Simulation summary

Q: What does r2SCAN+rVV10 give for a surface Ir atom (bonded to 9 Ir, and to Cl of the adsorbate; 1.2 Å below the adsorbate-free surface's top heavy atom; one of 3 alike) beside reacted SOCl2 (split into ClOS (on Ir and O) and Cl (on Ir)) on Ir(111), with a quarter layer of O in fcc hollows (2×2) (coverage 0.98 per nm²) (remark: other products may be lower)?
A: The min. Ir-Ir bond distance is 2.62 Å, the longest Ir-Ir bond distance is 2.77 Å and the r(Ir_surf–Cl_ads) is 2.45 Å.